{"formula": "AuNi2Se3", "sg": "P-3m1, #164", "case": "silver atom occupying a gold lattice site, substitution level 1/6", "xc": "r²SCAN+SOC", "remark": "doubtful: it includes the strain energy of another functional's geometry", "substitution energy [eV]": -0.25}
{"formula": "In2PdPtTi2", "sg": "P-6m2, #187", "case": "gallium atom occupying an indium lattice site (next to 3 Pd, 2 Pt and 6 Ti), substitution level 1/12", "xc": "DFT-PBEsol", "substitution energy [eV]": -0.52}